With DFT (PBE), we obtain for CuAu-ordered AlGaN₂ an energy of mixing ΔE_mix (reference states: AlN and GaN, both in space group F4̄3m) of 3.127 meV/atom.